Simulation summary

At the an optimally tuned hybrid (PBE-based) level, Cd2Si2As3P (C2, No. 5) shows a tuned share of exact exchange at short range of 24.8 % and a spread of the Wannier function that it's tuned on of 3.51 Å². At the an optimally tuned hybrid (PBE-based) level, seligmannite (PbCuAsS3) shows a tuned share of exact exchange at short range of 23.1 % and a spread of the Wannier function that it's tuned on of 4.09 Å².